Simulation summary

Compound	Space group	Case	Theory	Remark	Result
a shorted capacitor of polar (Pca21) HfO2 (111) between Re(0001) electrodes	-	6 cation planes thick, hcp Re strained to fit the film, abrupt single-domain model, polarization counted from cubic fluorite	LDA on r²SCAN+rVV10 geometries	the same calculation in HSE06 missed its lab check	electron Schottky barrier height with polarization pointing away from the interface 1.57 eV; electron barrier Φe at the interface with positive bound polarization charge 1.74 eV; hole injection barrier at the electrode from which the polarization points away 2.70 eV; EF − EV at the interface that the polarisation points towards 2.53 eV
hydroxylated wurtzite ZnO(0001), with 5.6 bridging OH per nm²	-	Hf atom (bonded to 4 N, and to 2 O of the surface) of intact adsorbed Hf(NMe2)4, coverage 0.92 per nm²	PBEsol ΔSCF on r²SCAN+rVV10 geometries	not checked against measurements; the slab has an unscreened polarization field; a bond of the surface opens; less sure for a transition metal in a compound	Hf 4f7/2 chemical shift ΔEB relative to Hf with 4 N nearest neighbours in Hf(NMe2)4 vapour -1.65 eV
clean Ru(0001) surface	-	band of the wag of H bonded to Ru and Si (2 modes per cell) at the reacting site after the step SiH3(NiPr2) → SiH3* + NiPr2*, in-plane cell area of 1.0 nm²	rev-vdW-DF2	such values missed their lab check in r2SCAN+rVV10; the product may have lower forms	harmonic vibrational frequency (intensity-weighted average) 461 1/cm
Cu	Fm-3m	ordered alloy with Cr on 1 of 16 Cu sites, neutral Cu15Cr cell of symmetry Im-3m	DFT-PBEsol	-	mean a-axis lattice parameter in terms of the host cell 3.582 angstrom
gallium mononitride	-	Ge-F pair (Ge_Ga–F_i), charge +1, spin 1/2, about C1 symmetry, nucleus: Ga with 4 N at 1.94 to 1.96 Å, 1.95 Å from the atom with the most spin	DFT-HSE06	this charge is never the stable one; the isotropic part lacks core polarization	smallest-magnitude principal value of the ⁶⁹Ga hyperfine tensor -69.4 MHz; ⁶⁹Ga A-tensor eigenvalue of intermediate magnitude -70.9 MHz; largest-magnitude principal value of the ⁶⁹Ga hyperfine tensor -75.6 MHz
(110)-stacked superlattice of perovskite-structured BaTiO3 and BaZrO3	-	layers alternately 1 and 1 cation planes thick, unstressed cell, SG P4mm	r²SCAN+rVV10	not checked against measurements	fraction of O character at the top of the valence band 0.99; Ti weight at the conduction band minimum (CBM) 0.74; Zr weight at the conduction band minimum (CBM) 0.21
amorphous oxide with a metal composition of In:Ga:Zn = 2:1:2	-	O atom (bonded to 3 In and 1 Zn; 2.74 Å from the defect) at interstitial H (charge -1; as H on metal; nearest metals Zn at 1.6 Å, Ga at 2.9 Å, In at 3.0 Å, Zn at 3.0 Å and In at 3.5 Å)	HSE06 on r²SCAN geometries	such values missed their lab check; a learned potential made the glass; usually not the lowest form at this charge	C_Q(¹⁷O) -2.93 MHz
cubic aluminium antimonide	#216	Ga_Al at the Sb core of the 30° Shockley partial dislocation, Burgers vector 1/6⟨112⟩, line along ⟨110⟩, glide plane (111), core structure: glide set, with its core atoms paired along the line, one defect per 17.5 Å of line	HSE06 on r²SCAN geometries	the same calculation in r2SCAN missed its lab check in Si	defect–dislocation binding energy at EF = EV + 0.14 eV, positive for attraction 0.02 eV; defect–dislocation binding energy at EF = EV + 1.01 eV, positive for attraction 0.02 eV
BHCl(a) → BH(a) + Cl(a) on the Rh(100) facet	-	-	RPBE//rev-vdW-DF2	-	activation energy from the adsorbed reactant 0.04 eV
hafnium zirconate	#7	Mg-vacancy pair (Mg_Hf–V_O), at an O site coordinated by 2 Hf and 1 Zr (mean distance 2.11 Å), magnetic moment 1 μB in charge state +1 and 0 μB in charge state 0	HSE06 + one-dimensional multiphonon theory	one charge is never the lowest (negative U); the host also self-traps holes; from an extrapolated curve; such values missed their lab check badly, and real capture can be far faster	direct NMP hole capture cross section, 300 K, charge state 0 3.9e-15 cm²; direct NMP hole capture cross section, 150 K, charge state 0 3.6e-15 cm²; direct NMP hole capture cross section, 450 K, charge state 0 4.2e-15 cm²; hole trapping coefficient at 300 K via direct multiphonon emission, trap charge state 0 prior to capture 2.9e-08 cm³/s; thermal activation energy of σp near 300 K, hole capture by the defect in charge state 0 0.01 eV
bare Si0.5Ge0.5(100), with buckled dimers (p(2×2))	-	intact adsorbed H2O2, coverage 0.82 per nm²	r²SCAN on r²SCAN+rVV10 geometries	one random arrangement of the alloy; at best metastable, as a reacted form is lower	change in the vacuum energy level from the adsorbate-free to the adsorbate-covered surface -0.13 eV
α-aluminum(III) oxide	#167	Ga-Y pair (Ga_Al–Y_Al), charge +1, spin 1/2, about C1 symmetry, nucleus: Al with 6 O at 1.83 to 1.95 Å, 1.93 Å from the atom with the most spin	DD-PBE0 on HSE06 geometries	the isotropic part lacks core polarization	isotropic component of the aluminum-27 hyperfine interaction -17.0 MHz; ²⁷Al dipolar hyperfine coupling b (A∥ = a_iso + 2b) 1.30 MHz